First-principles data

When Ge on Al's site next to a vacancy of N in wurtzite AlN (space group P63mc) (charge -1, spin 1/2, about Cs symmetry, nucleus: N with 4 Al at 1.86 to 1.92 Å, 3.57 Å from the atom with the most spin, mean of 2 alike) is calculated with PBEsol on HSE06 geometries (remark: this charge is never the stable one), the isotropic ¹⁴N hfcc is 21.8 MHz, the axial part b of the ¹⁴N hyperfine interaction (A∥ = a_iso + 2b) is 2.73 MHz, the ¹⁴N quadrupole coupling constant e²qQ/h is 0.24 MHz and the site spin magnetisation (Voronoi-cell integration) is 0.059 electrons.